DFT results

## beta-Ga2O3, S_O-N_O pair, charge +3, at a 3-fold site of O, C1 symmetry
PBEsol at r²SCAN's lattice results
length of the N–S bond at the defect center in a supercell of 80 lattice sites with single-k-point sampling: 1.632 Å